Computed values

| crystal | symmetry | case | functional | remark | result |
|---|---|---|---|---|---|
| SiO2 on a 4H-SiC(11-20) substrate | - | O atom (bonded to 2 Si at 1.63 Å with an angle of 131°; 2.2 Å from the defect's centre; 0.8 Å into the 4H-SiC from the interface) at a Si vacancy (charge -1; spin moment 1 μB; 2.2 Å into the 4H-SiC from the interface) in a stack | PBEsol ΔSCF on HSE06 geometries | atoms' shifts narrowly missed their lab check; one small model of the interface; the mean of any spin-split line; includes a wider rearrangement of the stack; atoms move off their sites; includes this model's interface dipole | core-level shift (CLS) of O 1s from its mean binding energy inside the pristine (defect-free) amorphous SiO2 -1.36 eV |
| Ni substituting for Ti at the (131) twin boundary in C54 TiSi2 | - | substituting for Ti 2.6 Å from the boundary plane, one solute atom per 0.73 nm², with a the shortest axis and c the longest | r2SCAN | not checked against measurements | solute segregation energy, referenced to a substitutional site in bulk TiSi2 (negative values favour segregation) 0.14 eV |
| gaseous IrCp(vtms) | - | name: (cyclopentadienyl)(vinyltrimethylsilane)iridium | ωB97X-D3(BJ) | - | energy of zero-point vibrations 6.573 eV |
| alpha-Bi2Te3 | - | vanadium-on-bismuth substitution | HSE06 | this method missed its lab check on levels | free-to-bound emission linewidth at 300 K (electron capture in charge state 0) 0.23 eV |
| (0001) face of bare ruthenium | - | ordered monolayer of the phosphonic acid C18H39O3P (R-PO(OH)2 → RPO3* + H2, R = octadecyl), coverage 3.17 molecules nm⁻², 1 per surface cell | rev-vdW-DF2 | - | number of tail bonds in the gauche conformation 0 per cell; number of adsorbate–surface bonds averaged over the molecules 3 per molecule; mean bond length between adsorbate O and surface Ru 2.06 Å |
| AbC AbC-stacked parallel MgBr2-on-SnSe2 heterobilayer | - | site order bottom to top, uppercase = anion, coherently strained layers | r2SCAN+rVV10 | not checked against measurements | vertical separation between the closest atomic planes of neighboring layers 3.277 Å; potential step (top vacuum minus bottom vacuum) 123.9 mV; rigid-layer shear (C) mode frequency 14.3 cm⁻¹; LB mode frequency (rigid-layer approximation) 28.3 cm⁻¹; electron transfer from the bottom layer to the top layer -3.21 ×10¹² cm⁻² |
| (110) face of bare niobium | - | ordered monolayer of the thiol C6H6S (R-SH → RS* + ½ H2, R = phenyl) | r2SCAN+rVV10 on rev-vdW-DF2 geometries | not checked against measurements; a small difference, which magnifies errors; at one density or more, a ring has leant over, and binds through its carbons | differential reaction energy per molecule from 3.72 to 4.34 molecules/nm² (negative = favorable) -1.2 eV |
| α-cristobalite SiO2(101) with a single-silanol density of 4.9 nm⁻² | - | band of the Hf-H stretch of HfH bonded to two Cl and two O (one mode per cell) at the reacting site after the step O-HfCl3* + H2 → O-HfHCl2* + HCl (earlier: HfCl4 binds at O-H and loses Cl as HCl), supercell cross-section 1.6 nm² | HSE06-D3(BJ) | not checked against measurements; the product may have lower forms | IR intensity per cell with the field normal to the surface 1.2 km/mol |
| (110) NiAl with 1.1 Br nm⁻² on its terrace | - | etch step *Ni + *Br → NiBr(g) (the Ni is an adatom, and takes Br from the terrace), 0.92 nm^2 surface supercell | RPBE//r2SCAN+rVV10 | not checked against measurements; the open-shell product is less sure | reaction energy of the product desorption step 2.72 eV |
| Co at the Σ3 (111)[1-10] symmetric tilt grain boundary (coherent twin) in fcc Ir | - | substituting for Ir, 5.21 solute atoms per nm² | PBEsol + Landauer transport | the same calculation in r2SCAN missed its lab check on pure metals' clean boundaries; what a magnetic solute adds depends strongly on the functional; may not be converged | solute-induced increase in specific grain boundary resistance 0.152 fΩ m²; AR 0.248 fΩ m²; mean electron reflection probability 32.2 %; Landauer conductance divided by cross-sectional area 1.298 ×10¹⁵ S/m² |
| Fe diffusion along the Cu(111)/β-Si3N4(0001) coincidence interface | - | 9:1 lattice match, 0° rotation, strains of -0.3% and -0.3% in Si3N4 | PBEsol | the same calculation in r2SCAN missed its lab check; an idealized interface | energy of the segregated solute minus that at its most stable site in bulk Cu -0.45 eV |
| near-interface N_O plus H in an a-HfO2/a-In2O3 stack | - | depth in a-In2O3 = 5.5 Å, relative to interface 1 | r2SCAN | one site in one model; one charge is only metastable; the glass itself may hold the carrier; the passivant doesn't stay bonded at the defect; includes a wider rearrangement of the stack; an unsure charge correction; its depth differs with its charge; the same calculation in HSE06 missed its lab check | E_t − E_v (+6/0), a-In2O3 1.66 eV |
| gaseous Hf(NMe2) | - | name: (dimethylamido)hafnium | binary-encounter-Bethe (BEB) theory on G0W0 levels//ωB97X-D3(BJ) | not checked against measurements | total electron ionization cross section at 8 eV 1.45 Å²; total electron ionization cross section at 10 eV 3.15 Å²; total electron ionization cross section at 12 eV 4.66 Å²; total electron ionization cross section at 15 eV 6.66 Å²; total electron ionization cross section at 20 eV 9.78 Å²; total electron ionization cross section at 30 eV 13.5 Å² |
| the gas-phase abstraction Hf(N(CH3)2)4 + CH3 → Hf(CH3NCH2)(N(CH3)2)3 + CH4 | - | - | PW6B95-D3(BJ)//ωB97X-D3(BJ) | the same calculation in ωB97M-V missed its lab check on activation energies | doublet TS enthalpy relative to isolated reactants (T = 298 K) 20.2 kJ/mol |
| orthorhombic HfO2 | Pca21, orthorhombic | titanium-on-hafnium substitution, charge +1, spin 1/2, about C1 symmetry, nucleus: Hf with 7 O at 2.09 to 2.23 Å, 2.13 Å from the atom with the most spin | HSE06 | a lower, rearranged state exists; the electron may be partly the host's own | local spin population from Voronoi analysis -0.008 electrons; p-orbital spin population in the atom's PAW sphere -0.001 electrons; d-projected spin magnetization within the atom's PAW sphere -0.007 electrons |
| interfacial Ge at coincident Mo(110)/TiN(001) | - | Mo replaced by a solute atom 3.2 Å from the interface, coverage one solute per 0.84 nm², 12 and 10 surface cells matched, relative rotation 26.2°, TiN strained -1.9% and -4.1% | r2SCAN | not checked against measurements; an idealized interface, with no sites tried inside the TiN | E_seg relative to a substitutional site in bulk Mo (negative if bound) -0.47 eV |
| clean (100) surface of copper | - | Cl atom (in Cl2HSi; bonded to Si, and to Cu of the surface) of reacted SiHCl3 (split into Cl2HSi (on Cu) and Cl (on Cu)), coverage = 0.99/nm2 | RPBE ΔSCF on r2SCAN+rVV10 geometries | not checked against measurements; other products may be lower | Cl 2p3/2 BE shift (after adding the work function of the surface without adsorbates, reference: Cl attached to Si in SiHCl3 vapor) -3.17 eV |
| (110) face of bare tantalum | - | ordered monolayer of the amine C10H6F17N (R-NH2 → RNH2*, R = 1H,1H,2H,2H-perfluorodecyl) | rev-vdW-DF2 | not checked against measurements; a small difference, which magnifies errors | differential reaction energy per molecule from 2.61 to 3.26 molecules/nm² (negative = favorable) -1.3 eV; differential reaction energy per molecule from 3.26 to 3.72 molecules/nm² (negative = favorable) -1.8 eV |
| F/NH-terminated β-Si3N4(0001) (6.0 F/nm², 6.0 NH/nm²) after adsorption of 4.0 HF/nm² | - | removal of one surface atom as NH3(g), 1.50 nm^2 surface supercell | rev-vdW-DF2//r2SCAN+rVV10 | not checked against measurements; a rebuilt layer, which a real surface needn't reach; an upper bound | E_removal (easiest site found, any ligands from the surface) 0.90 eV |
| (CH3)2NNH2 adsorbed on Br-precovered Mo(110) with 5.3 Br atoms per nm² | - | cell cross-section 1.12 nm^2 | r2SCAN+rVV10//rev-vdW-DF2 | the same calculation in rev-vdW-DF2 missed its lab check on clean surfaces | binding energy to the surface (negative if bound) -1.24 eV; adsorption energy relative to that on the clean surface (positive = destabilized) 0.74 eV |
| gas-phase abstraction by NH2 from Rh(N,N'-dimethylacetamidinate)(CO)2, giving Rh(CH3NC(CH3)NCH2)(CO)2 + NH3 | - | Me-amd: N,N'-dimethylacetamidinate | r2SCAN-D4//ωB97X-D3(BJ) | the same calculation in ωB97M-V missed its lab check on transition metals' reaction enthalpies | enthalpy change of the reaction at 298 K -91.1 kJ/mol |
| fluorinated α-Al2O3(0001), θ(F) = 10.2 nm⁻² | - | ligand transfer F* + SiCl2(CH3)2 → Cl* + SiFCl(CH3)2, which hands Cl to a top Al atom (originally bonded to 2 O and 2 F), 1.37 nm^2 surface supercell | rev-vdW-DF2//r2SCAN+rVV10 | r2SCAN+rVV10 missed its lab check on barriers; a more strongly bound state lies off this path; the starting site has a lower form | maximum energy climb along the path through desorption, from any state to a later one 0.50 eV |
| otherwise H-covered Si(110) | - | band of the bend of GeH bonded to three Si (2 modes per cell) at the reacting site before the step Cl* + H* → HCl(g) (at two bonded surface atoms (Si-Cl and Ge-H)), 1.3 nm² cell | rev-vdW-DF2 | not checked against measurements | IR intensity per cell with the field normal to the surface 1.2 km/mol |
| gas-phase reaction Ru(C2H5)Cp(CO)2 + SiF(OH)(OSiH3)2 → Ru(OSiF(OSiH3)2)Cp(CO)2 + C2H6 | - | second reactant: a molecular model of a silanol beside a fluoride; surface modeled: silica | PBE0-D3(BJ) on a saddle from the learned potential OrbMol-v2 | not checked against measurements; DFT didn't confirm this saddle | electronic energy of the transition state for step 2 of 2 on the singlet pathway relative to the separated reactants 115.9 kJ/mol |